{"formula": "Au1 Bi1 Cu1 Sn1", "sg": "P3m1", "case": "biaxially strained by +2% in the (11-20) plane", "xc": "SevenNet-l3i5 (machine-learned potential)", "energy relative to the unstrained structure [meV per atom]": 3.660, "average in-plane stress (tensile positive) [GPa]": 1.262}